Simulation summary

[DFT (LDA)] Ir2AuTe4 in Fd-3m, Br substituting for Te, 1 in 32: near-Fermi-level density of states (DOS, window half-width ≈ 0.4 eV) = 0.383 states/eV per atom
[DFT (LDA)] Cu5AlP in P4/mmm: near-Fermi-level density of states (DOS, window half-width ≈ 0.4 eV) = 0.301 states/eV per atom